Sc2PSb (C2/m) was studied in GGA-PBEsol, where its density of states within about 0.4 eV of the Fermi energy equals 0.308 states/eV per atom and its highest zone-center phonon frequency of the computed cell equals 311.3 1/cm.
Arsenic on the nitrogen site in Ba4N2F (R-3m) (sublattice concentration 1/8) was studied in r²SCAN, where its density of states within about 0.4 eV of the Fermi energy equals 0.260 states/eV per atom.
Within r2SCAN+D4, a neutral missing calcium atom (3-fold site) in Ca2BN (C2/m) (24 atoms/cell) is found to have a density of states within about 0.4 eV of the Fermi energy of 0.310 states/eV per atom.
Within r2SCAN+rVV10, niobium on the tantalum site in Fe4TaHf (F-43m) (25% Nb substitution) is found to have a density of states within about 0.4 eV of the Fermi energy of 0.722 states/eV per atom, a spin polarization ratio near the Fermi energy of 1.95 %, a net spin magnetisation per cell of 28.93 Bohr magnetons and a largest single-site spin moment (m_max) of 2.352 Bohr magnetons.
Within HSE, RuCoSrGe2 (I-4m2) is found to have a density of states within about 0.4 eV of the Fermi energy of 0.357 states/eV per atom.
Within DFT-LDA, antimony on the niobium site (5-fold site) in Nb5Ba2O9 (P4/mmm) (sublattice concentration 1/10) is found to have a density of states within about 0.4 eV of the Fermi energy of 0.229 states/eV per atom.
Within optB88-vdW, indium on the germanium site in SnIr2LaGe (P4/nmm) (sublattice concentration 1/8) is found to have a density of states within about 0.4 eV of the Fermi energy of 0.593 states/eV per atom.
A neutral oxygen interstitial in NbCrCN (P4/mmm) (32 atoms/cell) was studied in OFR2, where its density of states within about 0.4 eV of the Fermi energy equals 0.360 states/eV per atom, its net spin magnetisation per cell equals 0.003 Bohr magnetons and its largest single-site spin moment (m_max) equals 2.537 Bohr magnetons.
Within HSE, a neutral missing tungsten atom in Al2WV3C2 (P3m1) (32 atoms/cell) is found to have a density of states within about 0.4 eV of the Fermi energy of 0.377 states/eV per atom.
Gold on the rhodium site in RhMoNbTa (F-43m) (sublattice concentration 1/8) was studied in HSE, where its density of states within about 0.4 eV of the Fermi energy equals 0.681 states/eV per atom.
Within HSE12, a neutral Rh-on-Co antisite in TaMoRh3Co3 (P-6m2) (24-atom cell) is found to have a density of states within about 0.4 eV of the Fermi energy of 0.288 states/eV per atom, a spin polarization ratio near the Fermi energy of -7.15 % and a largest single-site spin moment (m_max) of 2.111 Bohr magnetons.
Within GGA-PBEsol, HfZrN2 (Pmmn) is found to have a density of states within about 0.4 eV of the Fermi energy of 0.250 states/eV per atom.
Manganese on the iron site (next to 8 Fe) in AlFe5 (C2/m) (sublattice concentration 1/20) was studied in r²SCAN, where its density of states within about 0.4 eV of the Fermi energy equals 0.601 states/eV per atom, its spin polarization ratio near the Fermi energy equals -37.18 %, its net spin magnetisation per cell equals 51.26 Bohr magnetons and its largest single-site spin moment (m_max) equals 3.207 Bohr magnetons.
Ag substituting for Cu in La3Cu4Al4 (I-42m) (1 in 12) was studied in SOGGA, where its density of states within about 0.4 eV of the Fermi energy equals 0.587 states/eV per atom.
MnCo2Al (Fm-3m) was studied in WC, where its density of states within about 0.4 eV of the Fermi energy equals 0.712 states/eV per atom, its spin polarization ratio near the Fermi energy equals 65.41 % and its largest single-site spin moment (m_max) equals 2.531 Bohr magnetons.
Niobium on the zirconium site in CuAgZr (P-6m2) (sublattice concentration 1/12) was studied in HSE, where its density of states within about 0.4 eV of the Fermi energy equals 0.500 states/eV per atom.